DFT results

Calculations on C7H19Cl2IrOP2 (Pc) with r2SCAN+rVV10 yield a quadrupole coupling size (O) of 0.261 MHz and a highest NQR line (O) of 0.074 MHz.
Calculations on Au1 Mg1 Sr2 (Amm2) with r²SCAN yield a quadrupole coupling size (Au) of 136 MHz and a highest NQR line (Au) of 70.0 MHz.
Calculations on Cr2 Ir1 Ni6 (Fmmm) with r²SCAN yield a quadrupole coupling size (Ir) of 186 MHz and a highest NQR line (Ir) of 93.2 MHz.
Calculations on NiIrSe4 (C2/m) with r2SCAN+rVV10 yield a quadrupole coupling size (Ir) of 189 MHz and a highest NQR line (Ir) of 96.8 MHz.
Calculations on Al1 F6 Hg1 K1 (P-31c) with r²SCAN yield a quadrupole coupling size (Hg) of 165 MHz and a highest NQR line (Hg) of 82.6 MHz.
With r²SCAN, we obtain for As4 Au1 Ca2 Pd3 (P-4m2) a quadrupole coupling size (Au) of 11.4 MHz and a highest NQR line (Au) of 5.69 MHz.
Calculations on Ba3Sr3Ag2In (P-62m) with r²SCAN yield a quadrupole coupling size (In) of 155 MHz and a highest NQR line (In) of 25.9 MHz.
With r²SCAN, we obtain for Ca1 La6 Zn2 (C2/m) a quadrupole coupling size (Zn) of 3.60 MHz and a highest NQR line (Zn) of 1.05 MHz.
With r²SCAN, we obtain for NaAuGa3 (I4mm) a quadrupole coupling size (Au) of 257 MHz and a highest NQR line (Au) of 129 MHz.
With r2SCAN+rVV10, we obtain for Au2 Rb2 Se4 Th1 (C2/m) a quadrupole coupling size (Au) of 256 MHz and a highest NQR line (Au) of 128 MHz.
With r²SCAN, we obtain for In5 Ir1 La3 (P-62m) a quadrupole coupling size (Ir) of 115 MHz and a highest NQR line (Ir) of 57.7 MHz.
With r2SCAN+rVV10, we obtain for Au1 Br2 Rb1 (R-3m) a quadrupole coupling size (Au) of 492 MHz and a highest NQR line (Au) of 246 MHz.